We ran transition-state theory on r2SCAN+rVV10 on 3-hexyne adsorbed on bare C54-TiSi2(001) (1.57 nm² cell) (remark: not checked against measurements; the adsorbed molecule has a nearly broken bond; the slab has a lower form) and found that its Arrhenius E$_{a}$ for molecular desorption at 250 °C is 3.00 eV, its base-10 logarithm of the Arrhenius A factor for non-dissociative desorption in s⁻¹ at 250 °C is 20.0, its log10 of the rate constant for non-dissociative desorption in s⁻¹ at 150 °C is -15.8, its log10 of the rate constant for non-dissociative desorption in s⁻¹ at 250 °C is -8.9, its log10 of the rate constant for non-dissociative desorption in s⁻¹ at 350 °C is -4.3 and its log10 of the rate constant for non-dissociative desorption in s⁻¹ at 450 °C is -1.0.
We ran hybrid DFT (HSE06) on an interstitial N atom paired with substitutional Sn in c-Si (charge 0, spin 1/2, about Cs symmetry, nucleus: N with 3 Si at 1.73 to 1.76 Å, part of the defect, 1.73 Å from the atom with the most spin) (remark: sensitive to the k-mesh) and found that its isotropic part of the nitrogen-14 hyperfine tensor is 0.92 MHz, its dipolar hyperfine coupling T of ¹⁴N (A∥ = A$_{iso}$ + 2T) is 0.63 MHz, its ¹⁴N NQCC is -2.43 MHz, its asymmetry of the EFG tensor is 0.62, its spin density integrated over the atom's Voronoi cell is 0.012 electrons and its p-projected spin magnetization within the atom's PAW sphere is 0.004 electrons.
We ran HSE06 on r2SCAN geometries on a Zn atom (neighbours O at 1.99, 2.01, 2.02 and 2.05 Å; nearest metal Zn at 3.13 Å; 2.4 Å from the defect) at interstitial H (charge 0; as H on metal; nearest metals In at 1.9 Å, Ga at 2.0 Å, Zn at 2.4 Å, In at 3.5 Å and Zn at 3.6 Å) in In-Ga-Zn oxide (amorphous, 3:1:1 metal atomic ratio) (remark: a learned potential made the glass; the structure isn't a minimum in HSE06; this form is never the stable one in HSE06) and found that its local s spin magnetization inside the PAW sphere is -0.004 electrons, its p-projected spin density integrated over the atomic PAW sphere is -0.004 electrons and its d-orbital spin population in the atom's PAW sphere is 0.001 electrons.
When BaPtSi (space group P2$_{1}$3, cubic) (crystal structure from r2SCAN) is calculated with HSE06 + Boltzmann transport with a constant relaxation time (remark: the same calculation in r2SCAN missed its lab check on Hall coefficients for a constant mean free path), the initial slope dρ_H/dB of the ordinary Hall resistivity at 295 K (negative if electron-like) is 10.8 ×10⁻¹⁰ m³/C.
We ran PBE0-D3(BJ) on the gas-phase reaction P(OEt)3 → P(OH)(OEt)2 + C2H4 (remark: not checked against measurements) and found that its ΔH(298 K) of reaction is 73.7 kJ mol⁻¹ and its reaction entropy at a temperature of 298 K and a pressure of 1 bar is 165 J/(mol K).
When CH$_{2}$OH* → HCHO* + H* on the Si-terminated (10-11) surface of hexagonal MoSi$_{2}$ is calculated with RPBE//rev-vdW-DF2 (remark: not checked against measurements; the surface itself rearranges), the ΔE$_{rxn}$ (species adsorbed separately) is -0.88 eV.
When heavily doped Ge (Fd-3m) with Tl substituting for 1.56% of the host atoms (6.8×10²⁰ cm⁻³) (periodic charge-neutral doping, pristine r2SCAN lattice constants, SOC not included, using the L-valley conduction band edge) is calculated with LAK on r2SCAN geometries (remark: not checked against measurements), the doping-induced valence band edge shift (aligned at the host cores) is 0.180 eV, the Bloch spectral weight of the VB edge is 89 %, the Tl character of the VBM is 5.0 %, the ΔE$_{C}$ on doping (host-core aligned) is 0.048 eV, the spectral weight retained by the conduction band edge is 96 % and the Tl contribution to the conduction band minimum is 0.5 %.
We ran LAK + Boltzmann transport with a constant mean free path on Mo$_{6}$SbS$_{8}$ (space group R-3, rhombohedral) (crystal structure from r2SCAN) (remark: the same calculation in r2SCAN missed its lab check; a component's sign depends on the scattering that is assumed; so anisotropic that a polycrystal's value can lie far from the mean) and found that its ordinary low-field Hall coefficient R$_{H}$ for B ∥ a at 295 K (negative for electrons) is 8.71 ×10⁻¹⁰ m³/C, its ordinary part of the weak-field Hall coefficient at 295 K for H//c (R$_{H}$ < 0 if electron-like) is 7.66 ×10⁻¹⁰ m³/C and its direction-averaged ordinary low-field Hall coefficient R$_{H}$ at 295 K (negative for electrons) is 8.36 ×10⁻¹⁰ m³/C.
We ran HSE06 band edges on the r2SCAN+rVV10 line-up on a shorted capacitor of polar (Pca21) ZrO2 (001) between LaO-ended LaNiO3(001) electrodes (8 cation planes thick, cubic perovskite LaNiO3 strained to fit the film, abrupt single-domain model, polarization counted from cubic fluorite) (remark: this method missed its lab check; the electrode is strained by up to 5.7%; an electrode reconstructed) and found that its n-type SBH (polarization away from the interface) is 3.10 eV, its E$_{C}$ − E$_{F}$ at the interface that the polarisation points towards is 2.79 eV, its hole Schottky barrier height with polarization pointing away from the interface is 2.40 eV and its depth of the valence-band maximum below the electrode Fermi level (P toward the interface) is 2.72 eV.
We ran transition-state theory on RPBE with r2SCAN+rVV10's prefactor on a single Al atom adsorbed on Pt(111) (remark: the same calculation in r2SCAN+rVV10 missed its lab check on barriers) and found that its jump rate per path along the easiest diffusion direction at 25 °C is 6.7e+08 s⁻¹, its jump rate per path along the easiest diffusion direction at 100 °C is 4e+09 s⁻¹, its jump rate per path along the easiest diffusion direction at 250 °C is 3.1e+10 s⁻¹ and its jump rate per path along the easiest diffusion direction at 400 °C is 9.5e+10 s⁻¹.
We ran HSE06 ΔSCF on r2SCAN+rVV10 geometries on a surface Mg atom (bonded to 5 O; 2.2 Å below the adsorbate-free surface's top heavy atom) beside intact adsorbed Si2Cl6 on bare MgO (100) substrate (coverage 0.71 × 10¹⁴ cm⁻²) (remark: its lab check passed, but had no case like this; its calibration, in a metal, may not carry over; a bond of the surface opens) and found that its BE(Mg 2p3/2) relative to E$_{vac}$ of the surface prior to adsorption (single-line experimental calibration) is 53.63 eV.
When the surface reaction Si(CH$_{3}$)(OC(CH$_{3}$)(CHC(CH$_{3}$)(O)))(ads) → SiOC(CH$_{3}$)(CHC(CH$_{3}$)(O))(ads) + CH$_{3}$(ads) on Ru(0001) is calculated with rev-vdW-DF2 (remark: not checked against measurements), the ΔE$_{rxn}$ (species adsorbed separately) is 0.34 eV.
When the reaction BuSH → SBu* + H* (by S-H scission, opening one of the surface's Si-O bonds; BuSH = butanethiol) on amorphous SiO2 with 4.1 OH per nm² (1.45 nm² cell, gas at 10 Pa) is calculated with transition-state theory on r2SCAN+rVV10 (remark: this method missed its lab check on sticking probabilities; a lower path may exist; one patch of a glass that a learned potential made; the product can fall back, so it assumes a further step that takes 1 s; the slab has a lower form; with estimated vibrations), the log₁₀ of the net reaction rate per surface site (s⁻¹) at 150 °C, side reactions ignored is -11.5, the log₁₀ of the net reaction rate per surface site (s⁻¹) at 250 °C, side reactions ignored is -12.1, the log₁₀ of the net reaction rate per surface site (s⁻¹) at 350 °C, side reactions ignored is -12.5 and the log₁₀ of the net reaction rate per surface site (s⁻¹) at 450 °C, side reactions ignored is -12.7.
When a Si atom (in C3H9Si; bonded to 3 C, and to O of the surface) of the adsorbed product of the step SiMe3Cl → SiMe3* + Cl* on HfO$_{2}$(-111) (monoclinic, clean surface) (coverage 0.76 × 10¹⁴ cm⁻²) is calculated with r2SCAN ΔSCF on r2SCAN+rVV10 geometries (remark: not checked against measurements; the product may have lower forms), the shift of the silicon 2p3/2 binding energy from that of silicon bonded to 3 C and one Cl in trimethylsilyl chloride vapour is -1.12 eV, the initial-state part of the Si 2p3/2 shift (relative to Si bonded to 3 C and Cl in gaseous SiMe3Cl) is -0.12 eV and the final-state (screening) part of the Si 2p3/2 shift (relative to Si bonded to 3 C and Cl in gaseous SiMe3Cl) is -1.00 eV.
We ran transition-state theory on HSE06-D3(BJ)//r2SCAN+rVV10 on MoO2Cl2 adsorbed on a full inhibitor layer of benzotriazole (bound by benzotriazole + NH2* → C6H4N3* + NH3; 3.4 per nm²) on amorphous Si$_{3}$N$_{4}$ with surface densities of 4.3 NH$_{2}$ and 4.3 NH per nm² (1.16 nm² periodic slab, gas held at 10 Pa) (remark: not checked against measurements; one patch of a glass that a learned potential made; the slab has a lower form; with estimated vibrations) and found that its lg θ$_{eq}$ for molecular adsorption at 400 °C, with no reactions considered is -6.4.
When atomic Hf adsorbed on Hf/N-terminated HfN(100) is calculated with rev-vdW-DF2 (remark: the program warned about an electronic state), the Bader net charge Q$_{ads}$ is 0.20 e, the ΔΦ upon adsorption (1 adsorbate per 1.03 nm²) is -0.03 eV and the highest-frequency harmonic mode of the adsorbate is 144 cm^-1.
We ran rev-vdW-DF2//r2SCAN+rVV10 on the reaction CuBr* + Cl* → Cu vacancy + CuClBr(g) at a top Cu atom (originally bonded to 4 Cl) on CuCl$_{2}$(001) (1.67 nm² surface cell) (remark: not checked against measurements; a lower magnetic state may exist; its electronic state is in doubt) and found that its energy to desorb the etch product is 2.72 eV.
When the gas-phase dissociative electron attachment e⁻ + OEt → MeCHO + H⁻ (parent molecule: ethoxyl radical) is calculated with CCSD(T)//ωB97X-D3(BJ) (remark: not checked against measurements; a structure keeps a stray imaginary mode), the thermochemical threshold at 0 K is -0.08 eV.
We ran DFT (r2SCAN) on Mg at a Σ = 5 (001) twist boundary in bcc Mo (0.99 nm² per solute atom) (remark: this method missed its lab check) and found that its E$_{seg}$,min (from a bulk Mo substitutional site, negative if bound) is -0.34 eV.
When an O atom (neighbours Zn at 1.98 Å (which has 4 O), Zn at 2.08 Å (4 O), In at 2.14 Å (6 O), In at 2.16 Å (6 O)) in In-Ga-Zn oxide (amorphous, 3:1:2 metal atomic ratio) (quenched sample no. 6, free of defects) is calculated with HSE06 ΔSCF on r2SCAN geometries (remark: not checked against measurements; a learned potential made the glass), the O 1s core-level binding energy shift relative to the O average in the defect-free film is -0.09 eV.
We ran PBE0-D3(BJ)//ωB97X-D3(BJ) on gaseous FeH2(CO)4 (name: tetracarbonyldihydridoiron) (remark: not checked against measurements) and found that its ionisation energy (vertical) is 9.28 eV and its adiabatic EA (anion rearranges during geometry optimization) is 0.74 eV.
When Fe substituting for Al at the I2 intrinsic stacking fault on (0001) in AlN (space group P6$_{3}$mc, hexagonal) (net charge 0 e) is calculated with PBEsol on r2SCAN geometries (remark: not checked against measurements), the ΔE$_{seg}$ (site adjacent to the fault plane, nearest position, negative = segregation favored) is -0.130 eV.
When a single In-for-Co substitution 3.8 Å under the terminating Si plane of CoSi$_{2}$(111) is calculated with rev-vdW-DF2 (remark: this method missed its lab check on pure metals; the thin clean slab is slightly more stable with its upper planes slid; metastable, as a structure with a displaced host atom lies lower), the In_Co defect formation energy with chemical potentials from gas-phase InH$_{3}$ minus 3/2 H$_{2}$ for In and the ferromagnetic elemental solid for Co is 1.92 eV.
We ran optB88-vdW//rev-vdW-DF2 on the elementary step CH$_{3}$NCH* → CH$_{3}$NC* + H* at the Al/Rh-terminated (110) surface of RhAl (remark: the same calculation in rev-vdW-DF2 missed its lab check; a much lower path may exist) and found that its activation energy from the adsorbed reactant is 1.13 eV.